Simulation summary

Formula, Symmetry, System, Method, Result
tetragonal Al2GaZr, "P4/mmm, tetragonal", -, DFT-LDA, second-order elastic constant C13 73.86 GPa; second-order elastic constant C33 163.7 GPa; second-order elastic constant C44 66.98 GPa; isotropic Poisson ratio (VRH) 0.270; longitudinal acoustic velocity (polycrystalline average) 5.949 km/s; transverse acoustic velocity vT in polycrystalline form 3.338 km/s
monoclinic BiCaSe2Br, "C2/m, monoclinic", -, MACE-MPA-0 (machine-learned potential), arithmetic mean of the Voigt and Reuss shear moduli 9.22 GPa; Young's modulus E in the Hill approximation 24.21 GPa; isotropic Poisson ratio (VRH) 0.312; longitudinal acoustic velocity (polycrystalline average) 2.562 km/s; transverse acoustic velocity vT in polycrystalline form 1.339 km/s; Debye temperature from elastic constants 141.3 K
Mg2CdZnS4, P3m1, "+2.4% biaxial strain in the (0001) plane, other dimensions held", HSE, "calculated direct gap Eg,dir 2.953 eV; mh* (harmonic average over directions) 0.712 m0; ΔE vs. the undeformed cell 10.61 meV/atom; direction-averaged in-plane stress σip (positive for tension) 3.171 GPa"
Mo3WSe8, P-6m2, -, HSE06+D3(BJ), calculated Eg 1.4 eV